First-principles data

We ran HSE06 on Tl₂KAsCl₆ (R-3, #148) and found that its theoretical direct gap E_g^dir is 4.43 eV, its theoretical E_gap with SO coupling is 4.11 eV and its theoretical smallest direct gap including spin–orbit coupling (SOC) is 4.33 eV.